Ac3B2LiO8 in P-3m1 by r²SCAN → CBM effective mass 0.90 m0
C13H12O6 in P21 by r2SCAN+rVV10 → CBM effective mass 20.00 m0
ordered Cs0.2K0.8I in Immm by r2SCAN+rVV10 → CBM effective mass 0.35 m0
Cu3F12NaRb4 in I4/mmm by r²SCAN → CBM effective mass 0.80 m0
CaCl4Ra in P2/c by r2SCAN+rVV10 → CBM effective mass 0.42 m0
CdO3SrZn in P21/m by r²SCAN → CBM effective mass 0.29 m0
C4H7Cl3O in P21/c by r2SCAN+rVV10 → CBM effective mass 1.70 m0
C4H8Li2O8 in P-1 by r2SCAN+rVV10 → CBM effective mass 5.30 m0